Computed values

HSE06 predicts that the (101) surface of Zr4NiGa (P4/mcc) (6.1 Å film) has a WF of 3.59 eV.
r2SCAN predicts that the (11-20) surface of RhPtCu2 (R3m) (5.3 Å film) has a WF of 4.81 eV.
BEEF-vdW gives a slab cut parallel to the (110) plane of Ag4NiSc5 (approximately 9 Å thick, indexed in the ordered unit cell, with Au on the outermost Ag sites) a WF of 3.65 eV.
HSE06 gives the (11-20) surface of RuCo2PtAl4 (R-3m) (8.3 Å film) a WF of 4.81 eV.
LDA gives cubic AlIrTaTc(110) (F-43m) (t_film = 6.5 Å) a WF of 4.92 eV.
HSE06 predicts that hexagonal NSnTi2(11-20) (P63/mmc) (t_film = 4.7 Å) has a WF of 3.44 eV.
LDA+SOC gives orthorhombic B4ReU(010) (Cmmm) (t_film = 4.6 Å) a WF of 3.63 eV.
MS-B86bl gives tetragonal PdSi2Ti2(100) (P4/mbm) (t_film = 12.4 Å) a WF of 3.57 eV.
HISS predicts that orthorhombic P2Zn(010) (Pna21) (t_film = 5.1 Å) (remark: doubtful) has a WF of 5.09 eV.
HSE06 predicts that a sheet of PdNb2Te6 has a WF of 4.89 eV.
WC predicts that a slab cut parallel to the (110) plane of Ru2SiTi (approximately 15 Å thick, with Sn on the outermost Si sites) has a WF of 4.11 eV.
mTASK gives a slab cut parallel to the (100) plane of AgAuSc (with a thickness of about 9 Å) a WF of 3.13 eV.
r2SCAN gives a slab cut parallel to the (001) plane of Ag2Co2Cu (approximately 11 Å thick, indexed in the ordered unit cell, with In on the outermost Ag sites) a WF of 4.30 eV.
r2SCAN gives orthorhombic CrFe2Rh3(010) (Cmmm) (t_film = 11.2 Å) (remark: doubtful) a WF of 4.68 eV.
r2SCAN predicts that tetragonal Mn3MoTi2(110) (P4/mmm) (t_film = 8.3 Å) (remark: doubtful) has a WF of 4.51 eV.
r2SCAN+SOC predicts that tetragonal Ag5MgSr(100) (I-4m2) (t_film = 7.2 Å) has a WF of 3.95 eV.
r2SCAN predicts that the (110) surface of Li2CaGe (Fm-3m) (9.3 Å film) has a WF of 3.03 eV.
r2SCAN+SOC predicts that cubic AlCoIrMg(110) (F-43m) (t_film = 4.2 Å) has a WF of 3.76 eV.
LDA gives tetragonal GaPtSi(100) (P4/nmm) (t_film = 10.3 Å) a WF of 4.93 eV.
r2SCAN+rVV10 gives tetragonal Ni2Sb2Y(100) (P4/nmm) (t_film = 6.5 Å) a WF of 4.24 eV.
PBEsol predicts that hexagonal Ca3Ge2In3Ni(10-10) (P-62m) (t_film = 12.6 Å) has a WF of 3.28 eV.
PBEsol gives tetragonal Co3W(100) (I4/mmm) (t_film = 3.6 Å) a WF of 4.75 eV.
HSE06 predicts that monoclinic NbPd6Pt2(001) (C2/m) (t_film = 5.9 Å) has a WF of 5.09 eV.
LDA predicts that rhombohedral As3Cd4Na(11-20) (R-3m) (t_film = 8.9 Å) has a WF of 4.52 eV.
HSE06 predicts that monoclinic Ag2Au5(001) (C2/c) (t_film = 14.9 Å) has a WF of 4.60 eV.
r2SCAN+rVV10+SOC gives tetragonal NbPt2(110) (I4/mmm) (t_film = 7.2 Å) a WF of 4.88 eV.
HSE06 predicts that orthorhombic Ag3F2Se(010) (Immm) (t_film = 5.2 Å) (remark: doubtful) has a WF of 5.59 eV.
HSE06 predicts that rhombohedral NbP3Ta2(10-10) (R32) (t_film = 8.2 Å) has a WF of 4.10 eV.
optPBE-vdW predicts that ζ-N3Ti4(11-20) (t_film = 5.9 Å) has a WF of 3.38 eV.
r2SCAN gives the (111) surface of Rb2WBr6 (Fm-3m) (17.9 Å film) a WF of 4.25 eV.
HISS gives tetragonal N4TaZr4(001) (I4/m) (t_film = 9.2 Å) a WF of 2.93 eV.
PBEsol gives cubic RhSbY(110) (F-43m) (t_film = 4.6 Å) a WF of 3.44 eV.